DFT results

The etch step (*O)3SiH + HCl(g) → (*O)2SiHCl + *OH (HCl breaking the Si-O back bond) on α-cristobalite SiO2 cut along the (101) plane and hydroxylated to 4.9 Q³ Si–OH groups per nm² (1.63 nm² surface cell) was studied in RPBE//r2SCAN+rVV10 (remark: not checked against measurements), where its adsorption energy before reaction (negative if bound) equals -0.17 eV, its reaction energy (from the separated reactants to the product) equals 1.17 eV and its reaction energy (from the separated reactants to the product, at the best site found) equals 0.50 eV.
The etch step (*N)2(*NH)SiF + CH2F2(g) → (*N)2SiF2 + *NH(CH2F) (CH2F2 breaking the Si-N back bond (to *NH)) on β-Si3N4(0001) passivated by 6.0 NH2 and 6.0 NH per nm² (1.50 nm² surface cell) was studied in RPBE//r2SCAN+rVV10 (remark: not checked against measurements), where its adsorption energy before reaction (negative if bound) equals 0.03 eV.
The etch step (*Si)SiBr3 + Br(g) → *Si• + SiBr4(g) (Br• breaking the last Si-Si back bond) on Si(111), with one H on each top Si atom (1.15 nm² cell) was studied in RPBE//r2SCAN+rVV10 (remark: not checked against measurements; without the halogen atom's spin-orbit coupling), where its adsorption energy before reaction (negative if bound) equals -0.16 eV and its reaction energy (from the separated reactants to the separated products) equals -1.52 eV.
Within HSE06-D3(BJ)//r2SCAN+rVV10, the reaction H2(g) + Cl* → H* + HCl(g) (exchange with a surface group; the two bonds swap partners) at a surface Si atom on otherwise H-covered 4H-SiC(0001) (a neighbouring Si bears H, 0.98 nm² cell) (remark: not checked against measurements) is found to have an adsorption energy before reaction (negative if bound) of -0.05 eV, a reaction energy (from the separated reactants to the separated products) of 0.99 eV, a reaction energy (from the separated reactants to the adsorbed products, before desorption) of 0.83 eV and a desorption energy of the gaseous product of 0.16 eV.
The etch step (*Si)2(*SiH)GeH + HF(g) → (*Si)(*SiH)GeHF + *SiH (HF breaking the Ge-Si back bond) on 2×1-reconstructed Si0.5Ge0.5(100) surface, one H per dimer atom (bonded neighbors of one Ge in the initial state: H (1.54 Å), Si (2.40 Å), Si (2.41 Å), Si (2.44 Å), lateral cell area 1.22 nm²) was studied in ωB97M-V//r2SCAN+rVV10 (remark: not checked against measurements; one random arrangement of the alloy), where its adsorption energy before reaction (negative if bound) equals -0.21 eV and its reaction energy (from the separated reactants to the product) equals 0.28 eV.
The ligand transfer F* + Sn(acac)2 → acac* + SnF(acac), which hands acac to a top Al atom (originally bonded to 3 O and 3 F) on fluorinated α-phase Al2O3(0001) with 15.3 F per square nanometre (1.37 nm² surface cell) was studied in rev-vdW-DF2//r2SCAN+rVV10 (remark: not checked against measurements), where its adsorption energy before reaction (negative if bound) equals -0.56 eV and its reaction energy (from the separated reactants to the separated products) equals 1.36 eV.
The etch step HCl(g) → Cl (on 1 Hf) + H (on 1 O) (HCl splitting its H-Cl bond, starting over Hf and O) on hydroxylated monoclinic HfO2(001), with 7.6 bridging OH per nm² (1.06 nm² surface cell) was studied in HSE06-D3(BJ)//r2SCAN+rVV10 (remark: not checked against measurements), where its adsorption energy before reaction (negative if bound) equals -0.40 eV and its reaction energy (from the separated reactants to the product) equals -1.64 eV.
The reaction SiH3CH3(g) → SiH2CH3* + H* (dissociative adsorption) at the two atoms of one dimer (bare Ge and bare Ge) on otherwise chlorine-covered germanium (001)-(2×1) surface (2.56 nm² surface cell) was studied in r2SCAN+rVV10 (remark: not checked against measurements), where its adsorption energy before reaction (negative if bound) equals -0.94 eV and its reaction energy (from the separated reactants to the product) equals -1.84 eV.
The etch step Cl2(g) → Cl (on 1 O) + Cl (on 1 Ti) (Cl2 breaking its Cl-Cl bond) on bare anatase TiO2(101) (1.16 nm² cell) was studied in ωB97M-V//r2SCAN+rVV10 (remark: not checked against measurements), where its adsorption energy before reaction (negative if bound) equals -0.44 eV and its reaction energy (from the separated reactants to the product) equals -0.03 eV.
The etch step HBr(g) → Br (on 1 Ga) + H (on 1 O) (HBr splitting its H-Br bond, starting over Ga and O) on fluorinated β-Ga2O3(010), with 2.9 terminal F and 8.7 bridging F per nm² (1.37 nm² surface cell) was studied in r2SCAN+rVV10 (remark: not checked against measurements; the surface is metastable, as it has a lower form), where its adsorption energy before reaction (negative if bound) equals -0.77 eV, its reaction energy (from the separated reactants to the product) equals -0.85 eV and its energy of the same dissociation (from the separated reactants to its lowest product found, which may be bonded otherwise than in the equation) equals -1.20 eV.
The etch step SF6(g) → 3 F (each on 1 W) + SF3 (near the surface, with no covalent bond to it), where the SF3 is held as a cation (SF6 breaking its S-F bond) on clean (110) surface of tungsten (1.13 nm² surface cell) was studied in rev-vdW-DF2//r2SCAN+rVV10 (remark: not checked against measurements), where its adsorption energy before reaction (negative if bound) equals -0.19 eV and its reaction energy (from the separated reactants to the product) equals -4.48 eV.